Calculations on nitrogen at an interstitial site (N<sub>i</sub>) in Cu<sub>2</sub>HgSiTe<sub>2</sub>Se<sub>2</sub> [C2] with the study of a defect (r²SCAN+rVV10, against HSE06's band edges) yield a defect formation energy at mid-gap under the most favorable growth conditions of 3.93 eV and an interstitial formation energy at mid-gap (elemental reference) of 1.82 eV.